Calculated properties

Task: estimate the r²SCAN result for an O atom (bonded to 1 In, 1 Ga and 1 Zn at 1.89 to 2.04 Å) in amorphous InGaZnO4 of low density (5.53 g/cm³) (defect-free, quenched sample 7) (remark: such values missed their lab check; a learned potential made the glass).
Answer: ¹⁷O quadrupolar coupling constant C_Q 4.29 MHz and electric field gradient asymmetry parameter 0.38